Calculations on a Cl atom occupying an O lattice site in Sr$_{2}$CoO$_{2}$Br$_{2}$ (I4/mmm) (site fraction 1/10) with r²SCAN+D3(BJ) yield a lattice constant a of 4.132 Å, a lattice constant c of 16.18 Å, a mean distance from the doped site to its 2 nearest neighbours of 2.286 Å and a change in volume per atom of 2.246 %.

With WC, we obtain for the (010) surface plane of Co-Cu compound CoCu$_{3}$ (C2/m) (film thickness 4.9 Å) a magnetic moment of 0.42 μB/atom.

With SCAN+rVV10, we obtain for the neutral In vacancy in yttrium scandium indium nitride (Y$_{2}$ScInN$_{4}$) (Cmmm) (32-atom simulation cell) (remark: doubtful: the moment doesn't fit the electron count, so bands are partly filled on this k-mesh) a computed widest gap near the Fermi level of 1.244 eV and a computed gap between filled and empty levels of 0.000 eV.

Calculations on neutral antisite Ti on the Te sublattice in titanium palladium telluride (TiPd$_{9}$Te$_{2}$) (P4/mmm) (24-atom cell, chemical potentials of the pure elements) with MACE-MPA-0 (machine-learned potential) yield a formation energy of -1.51 eV.

Calculations on a neutral Pd-on-Mn antisite in L12 MnPd3 (Pm-3m) (32-atom cell) with r²SCAN yield a density of states within about 0.4 eV of the Fermi level of 0.739 states/eV per atom and a largest spin moment on one atom of 4.333 μB.

With PBEsol, we obtain for a vanadium atom occupying a Ta lattice site in Ta-Ni-Zn compound Ta$_{2}$Ni$_{3}$Zn (P6$_{3}$/mmc) (site fraction 1/12) a density of states within about 0.4 eV of the Fermi level of 1.060 states/eV per atom, a spin polarisation near the Fermi level of 0.62 %, a net spin moment of the cell of 1.554 μB and a largest spin moment on one atom of 1.354 μB.

With PBEsol, we obtain for Cd$_{5}$S$_{2}$Te$_{3}$ (Imm2) (remark: without LO-TO splitting) a highest zone-center phonon of 264 cm-1.

Calculations on the (110) surface plane of Au-Ag-Zn compound Au$_{2}$AgZn (P4/mmm) (film thickness 4.2 Å) with r²SCAN+D3(BJ) (remark: doubtful) yield a work function of 4.59 eV.

With r²SCAN, we obtain for a Mn atom occupying a Co lattice site in Sc-Co-Ga compound Sc$_{3}$Co$_{2}$Ga (P4/mmm) (site fraction 1/8) (remark: doubtful) a net spin moment of the cell of 6.997 μB.

Calculations on the (100) surface plane of calcium bismuth fluoride (Ca$_{2}$BiF) (P2$_{1}$/c) (film thickness 8.8 Å) with PBEsol yield an electron affinity of 2.29 eV.

With HSE06, we obtain for the (110) surface plane of copper platinum antimonide (CuPtSb) (F$\bar{4}$3m) (film thickness 6.4 Å) a computed band gap of 0.00 eV.

Calculations on MgAl2HfO6 (R3) with MACE-MPA-0 (machine-learned potential) yield a formation energy of -3.20 eV/atom.

With HSE06, we obtain for a S atom occupying a Te lattice site in palladium telluride (Pd$_{2}$Te$_{3}$) (R$\bar{3}$c) (site fraction 1/18) a density of states within about 0.4 eV of the Fermi level of 0.428 states/eV per atom.

With r²SCAN, we obtain for La$_{3}$Au$_{3}$As$_{2}$PH$_{3}$ (R3) a bulk modulus of 86 GPa.

Calculations on a neutral Mg-on-Si antisite (5-fold site) in Sr2MgPd4Si3 (P-4m2) (40-atom cell, from the pure elements) with PBEsol yield a formation energy of 0.79 eV.

With r²SCAN, we obtain for the neutral Pt vacancy (9-fold site) in calcium platinum phosphide (CaPt$_{3}$P) (C2/m) (30-atom simulation cell) a mean outward shift of the defect site's first shell of neighbours of -0.074 Å and a largest shift of a host atom of 0.115 Å.

Calculations on calcium magnesium indium oxide (Ca$_{2}$MgInO) (P4/mmm) with r²SCAN yield a formation energy of -1.43 eV/atom.

With HSE06, we obtain for a (11-20) slab of PbCoO6At (P312, No. 149) (7.8 Å thick layer) a magnetic moment of 0.15 μB/atom.

With B1WC, we obtain for a Cd atom occupying an Al lattice site in silver gold aluminum oxide (AgAuAl$_{2}$O$_{4}$) (P$\bar{6}$m2) (site fraction 1/8) (remark: doubtful) a net spin moment of the cell of 0.333 μB and a largest spin moment on one atom of 0.061 μB.

Calculations on a Be atom occupying an Al lattice site in W-Al compound WAl$_{12}$ (Im$\bar{3}$) (x_Be = 2.08%) with r²SCAN (remark: doubtful) yield a density of states within about 0.4 eV of the Fermi level of 0.321 states/eV per atom.

Calculations on the (010) surface plane of thallium hafnium selenide (Tl$_{2}$HfSe$_{3}$) (P2$_{1}$/m) (film thickness 4.0 Å) with BLYP yield an ionization potential of 5.25 eV.

Calculations on Mg3Zn5S3O2SeTe2 (Pmm2) with MACE-MPA-0 (machine-learned potential) yield a volume of 21.0 Å³/atom.

With MACE-MPA-0 (machine-learned potential), we obtain for the neutral Zr vacancy in Zr-Ta-Co compound ZrTaCo$_{4}$ (F$\bar{4}$3m) (24-atom cell, chemical potentials of the pure elements) a formation energy of 2.61 eV.

With HSE06, we obtain for a Te atom occupying a S lattice site (site 4 of 4) in a sheet of Hf$_{3}$TiS$_{4}$Se$_{4}$ (site fraction 1/12) an ionization potential of 6.22 eV.